| crystal | space group | case | functional | remark | result |
|---|---|---|---|---|---|
| Ni2SiO4 | Fd-3m | temperature: 300 | r²SCAN+U | without scattering by spins | r2SCAN+U Boltzmann-transport lattice thermal conductivity κ_l along the highest-κ direction at 300 K 29.09 W m-1 K-1; r2SCAN+U BTE mean phonon thermal conductivity at 300 K neglecting phonon-isotope scattering 29.86 W m-1 K-1; r2SCAN+U phonon thermal conductivity in the a direction at 300 K from Boltzmann transport theory 29.09 W m-1 K-1; lattice contribution to the thermal conductivity along b at 300 K (Peierls–Boltzmann equation, r2SCAN with a Hubbard U correction) 29.09 W m-1 K-1; phonon thermal conductivity in the c direction at 300 K from the BTE with r2SCAN+U force constants 29.09 W m-1 K-1 |
| Na2CuAuO4 | #10 | temperature: 300 | r²SCAN+U | - | r2SCAN+U Boltzmann-transport lattice thermal conductivity κ_l along the highest-κ direction at 300 K 28.19 W m-1 K-1; r2SCAN+U BTE mean phonon thermal conductivity at 300 K neglecting phonon-isotope scattering 12.49 W m-1 K-1; 4-phonon to total scattering rate ratio τ_4ph⁻¹/τ_tot⁻¹ for heat-carrying modes (phonon BTE, r2SCAN+U, 300 K) 13.9 %; MFP above which phonons contribute half of κ_L at 300 K from the Boltzmann transport equation with r²SCAN+U 21.2 nm; r2SCAN+U phonon thermal conductivity in the a direction at 300 K from Boltzmann transport theory 3.18 W m-1 K-1; lattice contribution to the thermal conductivity along b at 300 K (Peierls–Boltzmann equation, r2SCAN with a Hubbard U correction) 28.19 W m-1 K-1 |